Computed values

DFT (PBEsol) run on ordered LaPd2As1.5P0.5 (space group P-4m2), point defect As_{Pd}^0 (site 2 of 3), 40-atom cell finished: DOS near EF (about ±0.4 eV) = 0.359 states/eV per atom
optB86b-vdW run on Hf5AlSn2 (space group C2/c), point defect V_{Hf}^0 (15-fold site), 32-atom cell finished: DOS near EF (about ±0.4 eV) = 0.854 states/eV per atom
DFT (r2SCAN) run on Y6In2NO (space group Fm-3m), neutral O vacancy, 40-atom cell finished: DOS near EF (about ±0.4 eV) = 0.546 states/eV per atom
mBEEF run on Ni6In2N (space group Fm-3m), point defect V_{In}^0, 36-atom cell (remark: doubtful: the average over energy may be far from the value at the Fermi level itself, and can even change the other way) finished: DOS near EF (about ±0.4 eV) = 0.598 states/eV per atom
DFT (PBEsol) run on LaPtAlO6 (space group P312), point defect Al_{i}^0, 27-atom cell finished: DOS near EF (about ±0.4 eV) = 0.490 states/eV per atom
r²SCAN+SOC run on Ta3TiVC5 (space group R3m), point defect Zr_{Ta} (site 3 of 3), 1 in 12 (remark: doubtful: the cells may differ in a second way, such as a distortion that only some of them made, so their differences needn't come from the stated change) finished: DOS near EF (about ±0.4 eV) = 0.315 states/eV per atom
DFT (r2SCAN) run on Ag5ZnSb (space group P4/mmm), point defect Li_{Zn}, 1 in 4 finished: DOS near EF (about ±0.4 eV) = 0.346 states/eV per atom
vdW-DF-C09 run on Au3Zn (space group R-3m) finished: DOS near EF (about ±0.4 eV) = 0.269 states/eV per atom